Computed values

rev-vdW-DF2 gives SiHOC(CH3)(CHC(CH3)(O)) on Ru(0001) a total net Bader charge summed over the adsorbate atoms of -0.37 e, a ΔΦ upon adsorption (1 adsorbate per 1.02 nm²) of -0.73 eV and a highest harmonic vibrational frequency of the adsorbate of 3041 cm⁻¹.